Computed values

According to MACE-MPA-0 (machine-learned potential), MnNi₃Al₂ (#139) (I4/mmm order with 67% unlike pairs) has an enthalpy of formation of -0.49 eV atom⁻¹.
At the MACE-MPA-0 (machine-learned potential) level, WTa (#65) shows a bulk modulus B of 297 GPa.
At the SevenNet-l3i5 (machine-learned potential) level, NbO2 (Pa-3) shows an enthalpy of formation of -2.24 eV atom⁻¹. When NbO2 (I41/a) is measured, the formation enthalpy is -190 kcal/mol (298 K).
According to DFT (PBEsol), BaAg₂In (#166) has a cell volume per atom of 27.9 Å^3/atom.